Calculated properties

With ωB97X-D3(BJ), we obtain for gaseous SiMeBr3 (name: tribromo(methyl)silane) a Hirshfeld partial charge on silicon of 0.30 e, a q_Hirshfeld(CH₃) of -0.04 e and a Hirshfeld charge on each Br atom of -0.09 e.
With r2SCAN+rVV10, we obtain for SiMe3Cl adsorbed on bare α-Al2O3(0001) (coverage 0.73 per nm², reacted: split into SiC3H9 (on O) and Cl (on Al), 1 Si-Cl bond opened) (remark: not checked against measurements; other products may be lower) a reactive adsorption energy from the gas (negative if exothermic) of -2.12 eV.